{"formula": "the gas-phase reaction MoOCl4 + Si(OH)(OSiH3)3 → MoO(OSi(OSiH3)3)Cl3 + HCl", "case": "second reactant: a molecular model of a lone silanol; surface modeled: silica", "xc": "ωB97M-V//ωB97X-D3(BJ)", "remark": "not checked against measurements; the new group bends back onto the metal, which a surface may not allow", "enthalpy of reaction at 298 K [kJ mol⁻¹]": -43.8, "Gibbs free energy of reaction at 100 °C and 1 bar [kJ mol⁻¹]": -19.8, "Gibbs free energy of reaction at 200 °C and 1 bar [kJ mol⁻¹]": -14.0, "Gibbs free energy of reaction at 300 °C and 1 bar [kJ mol⁻¹]": -8.4, "Gibbs free energy of reaction at 400 °C and 1 bar [kJ mol⁻¹]": -3.0}
{"formula": "the gas-phase reaction ZnI2 + NH3 → ZnI(NH2) + HI", "xc": "PBE0-D3(BJ)", "remark": "not checked against measurements", "reaction enthalpy at 298 K [kJ mol⁻¹]": 133.8, "ΔS of reaction at T = 298 K and p = 1 bar [J/(mol K)]": 20}
{"formula": "the gas-phase reaction Ta(OEt)5 → Ta(OH)(OEt)4 + C2H4", "xc": "ωB97M(2)//PBE0-D3(BJ)", "remark": "not checked against measurements", "reaction enthalpy at 298 K [kJ mol⁻¹]": 67.0}
{"formula": "gas-phase reaction Al(CH3)BrCl → AlBr + CH3Cl", "xc": "r²SCAN-D4//PBE0-D3(BJ)", "remark": "not checked against measurements", "reaction enthalpy at 298 K [kJ mol⁻¹]": 312.6}
{"formula": "gas-phase reaction Sn(NMe2)4 → SnH(NMe2)3 + MeN=CH2", "xc": "ωB97M(2)//PBE0-D3(BJ)", "remark": "not checked against measurements", "reaction enthalpy at 298 K [kJ mol⁻¹]": 98.5}
{"formula": "gas-phase reaction Mg(NMe2)2 + NH3 → Mg(NH2)(NMe2) + HNMe2", "xc": "ωB97M-V//PBE0-D3(BJ)", "remark": "not checked against measurements", "reaction enthalpy at 298 K [kJ mol⁻¹]": -13.1, "ΔG_rxn at 298 K and 1 bar [kJ mol⁻¹]": -22, "ΔG_rxn at 500 K and 1 bar [kJ mol⁻¹]": -30, "ΔG_rxn at 700 K and 1 bar [kJ mol⁻¹]": -38}
{"formula": "the gas-phase abstraction HfF4 + SiH3 → HfF3 + SiH3F", "xc": "CCSD(T)//ωB97X-D3(BJ)", "remark": "the same calculation in ωB97M-V missed its lab check on transition metals' reaction enthalpies; strong spin-orbit coupling is left out", "enthalpy of reaction at 298 K [kJ mol⁻¹]": 37.4}
{"formula": "the gas-phase reaction RuO4 + Si(NH2)4 → RuO3(NHSi(NH2)3)(OH)", "case": "second reactant: a molecular model of an amino group; surface modeled: silicon nitride", "xc": "r²SCAN-D4//ωB97X-D3(BJ)", "remark": "not checked against measurements; a species has a lower, rearranged form", "enthalpy of reaction at 298 K [kJ mol⁻¹]": 72.2}
{"formula": "gas-phase reaction Al(CH3CH(CH2)CH3)2Cl → AlCl + CH3CH(CH3)CH2CH2CH(CH3)CH3", "xc": "r²SCAN-D4//PBE0-D3(BJ)", "remark": "not checked against measurements", "reaction enthalpy at 298 K [kJ mol⁻¹]": 113.3}
{"formula": "gas-phase reaction SnMe3(OiPr) → SnMe3(OH) + propene", "xc": "PBE0-D3(BJ)", "remark": "not checked against measurements", "reaction enthalpy at 298 K [kJ mol⁻¹]": 68.3, "ΔS of reaction at T = 298 K and p = 1 bar [J/(mol K)]": 184}
{"formula": "gas-phase reaction Si(CH3)3(OCH3) + Si(OH)3(Si(OH)3) → Si(CH3)3(Si(OH)3) + Si(OH)3(OCH3)", "case": "second reactant: a molecular model of an oxygen vacancy, which is an Si-Si bond; surface modeled: silica", "xc": "PBE0-D3(BJ)//ωB97X-D3(BJ)", "remark": "not checked against measurements", "enthalpy of reaction at 298 K [kJ mol⁻¹]": -16.4}
{"formula": "gas-phase reaction Ti(vinyl)(OMe)3 → TiH(OMe)3 + C2H2", "xc": "r²SCAN-D4//PBE0-D3(BJ)", "remark": "not checked against measurements", "reaction enthalpy at 298 K [kJ mol⁻¹]": 192.0}
{"formula": "gas-phase ligand exchange WH2Cp2 + Zn(C2H5)2 → WH(C2H5)Cp2 + ZnH(C2H5)", "xc": "ωB97M-V//ωB97X-D3(BJ)", "remark": "not checked against measurements", "enthalpy of reaction at 298 K [kJ mol⁻¹]": 40.7, "Gibbs free energy of reaction at 100 °C and 1 bar [kJ mol⁻¹]": 47.9, "Gibbs free energy of reaction at 200 °C and 1 bar [kJ mol⁻¹]": 49.1, "Gibbs free energy of reaction at 300 °C and 1 bar [kJ mol⁻¹]": 50.0, "Gibbs free energy of reaction at 400 °C and 1 bar [kJ mol⁻¹]": 50.9}
{"formula": "gas-phase reaction Al(MeCp)Cl2 → Al(MeCp)Cl + Cl", "xc": "PBE0-D3(BJ)", "remark": "not checked against measurements", "reaction enthalpy at 298 K [kJ mol⁻¹]": 463.6, "molar reaction entropy at 298 K, 1 bar [J/(mol K)]": 138}
{"formula": "gas-phase addition Mo((CH3)3CN)2(N(CH3)2)2 + NH3 → Mo((CH3)3CNH)((CH3)3CN)(N(CH3)2)2(NH2)", "xc": "ωB97M-V//ωB97X-D3(BJ)", "remark": "not checked against measurements", "enthalpy of reaction at 298 K [kJ mol⁻¹]": 28.9, "Gibbs free energy of reaction at 100 °C and 1 bar [kJ mol⁻¹]": 99.6, "Gibbs free energy of reaction at 200 °C and 1 bar [kJ mol⁻¹]": 117.3, "Gibbs free energy of reaction at 300 °C and 1 bar [kJ mol⁻¹]": 134.5, "Gibbs free energy of reaction at 400 °C and 1 bar [kJ mol⁻¹]": 151.3}
{"formula": "the gas-phase reaction Ru(acac)2(cod) + NH3 → Ru(NH2)(acac)(cod) + Hacac", "case": "acac: acetylacetonato, cod: 1,5-cyclooctadiene", "xc": "ωB97M-V//PBE0-D3(BJ)", "remark": "not checked against measurements", "reaction enthalpy at 298 K [kJ mol⁻¹]": 139.4, "ΔG_rxn at 298 K and 1 bar [kJ mol⁻¹]": 122, "ΔG_rxn at 500 K and 1 bar [kJ mol⁻¹]": 108, "ΔG_rxn at 700 K and 1 bar [kJ mol⁻¹]": 93}
{"formula": "ligand redistribution WCl6(g) + AlH(CH3)2(g) → WHCl5(g) + Al(CH3)2Cl(g)", "xc": "CCSD(T)//ωB97X-D3(BJ)", "remark": "not checked against measurements", "enthalpy of reaction at 298 K [kJ mol⁻¹]": -96.2}
{"formula": "the gas-phase reaction Zr(N(CH3)2)4 → Zr(N(CH3)2)3(CH3N) + CH3", "xc": "r²SCAN+rVV10//PBE0-D3(BJ)", "remark": "not checked against measurements", "reaction enthalpy at 298 K [kJ mol⁻¹]": 305.4}
{"formula": "protolytic elimination of HCl from WOCl4 + N2H4 to form WO(NH2NH)Cl3 in the gas phase", "xc": "PBE0-D3(BJ)//ωB97X-D3(BJ)", "remark": "the same calculation in ωB97M-V missed its lab check on transition metals' reaction enthalpies", "enthalpy of reaction at 298 K [kJ mol⁻¹]": -29.8}
{"formula": "the gas-phase protolysis Ru(C2H5)Cp(CO)2 + HCl → Ru(C2H5)Cl(CO)2 + CpH", "xc": "PW6B95-D3(BJ)//ωB97X-D3(BJ)", "remark": "the same calculation in ωB97M-V missed its lab check on transition metals' reaction enthalpies", "enthalpy of reaction at 298 K [kJ mol⁻¹]": 96.8}
{"formula": "gas-phase reaction Nb(CH3)3Cl2 → Nb(CH3)3Cl + Cl", "xc": "r²SCAN+rVV10//PBE0-D3(BJ)", "remark": "not checked against measurements", "reaction enthalpy at 298 K [kJ mol⁻¹]": 391.2}
{"formula": "the gas-phase ligand exchange Pt(acac)2 + BH3 → PtH(acac) + BH2OC(CH3)(CHC(CH3)(O))", "case": "acac: acetylacetonate", "xc": "PBE0-D3(BJ)//ωB97X-D3(BJ)", "remark": "not checked against measurements", "enthalpy of reaction at 298 K [kJ mol⁻¹]": -19.6}
{"formula": "gas-phase reaction Al(CH3)2Br → Al(CH2)Br + CH4", "xc": "ωB97M(2)//PBE0-D3(BJ)", "remark": "not checked against measurements", "reaction enthalpy at 298 K [kJ mol⁻¹]": 289.9}
{"formula": "the gas-phase reaction Ti(NEt2)4 + NH3 → Ti(NH2)(NEt2)3 + HNEt2", "xc": "r²SCAN-D4//PBE0-D3(BJ)", "remark": "not checked against measurements", "reaction enthalpy at 298 K [kJ mol⁻¹]": -2.9}